First-principles data

formula  space group  method  real part of the dielectric constant at a wavelength of 633 nm  imaginary part of the dielectric function at 633 nm
hexagonal Fe6Ge2B  P-62m  r2SCAN  -2.2  27
rhombohedral SrCaPdAl  R3m  r²SCAN+rVV10  -8.8  4.8